Formula  Space group  Functional  Remark  Pugh's ductility index (B/G)  Longitudinal speed of sound [km/s]  Transverse sound velocity [km/s]  Mean acoustic wave velocity [km/s]  θ_Debye [K]  Minimal lattice thermal conductivity (k_min) [W/m-K]
SnCuTb3S7  No. 173  DFT-r2SCAN  -  2.11  4.31  2.32  2.59  278  0.65
Cu3Mo2O10  P21/c  DFT-r2SCAN  -  1.39  4.03  2.45  2.70  336  0.86
CoMn2Ti3  No. 123  DFT-r2SCAN  metallic, and in good metals electrons carry most of the heat  1.94  5.91  3.27  3.64  458  1.2
Ba5As4  No. 64  r2SCAN+rVV10  -  1.95  3.41  1.88  2.10  192  0.38
CsMoO11N3  No. 5  DFT-r2SCAN  -  2.01  2.54  1.39  1.55  185  0.47
PtNiTa  No. 40  DFT-r2SCAN  metallic, and in good metals electrons carry most of the heat  3.09  4.65  2.21  2.49  303  0.85
KYP4O12  C2/c  DFT-r2SCAN  -  1.19  5.07  3.19  3.51  444  1.2
SrNiPdGe2  I-4m2  DFT-r2SCAN  metallic, and in good metals electrons carry most of the heat  2.14  4.31  2.31  2.58  288  0.70
Zr4Pd7Ga6  Im-3m  DFT-r2SCAN  metallic, and in good metals electrons carry most of the heat  2.13  5.22  2.80  3.13  365  0.92
ZnCdMg14O16  No. 123  DFT-r2SCAN  -  1.39  8.82  5.34  5.91  827  2.4
Rh3Mg3Ge  No. 166  DFT-r2SCAN  metallic, and in good metals electrons carry most of the heat  1.82  5.68  3.20  3.56  421  1.1
Ga2CoY8  No. 12  DFT-r2SCAN  metallic, and in good metals electrons carry most of the heat  2.18  3.99  2.13  2.38  237  0.51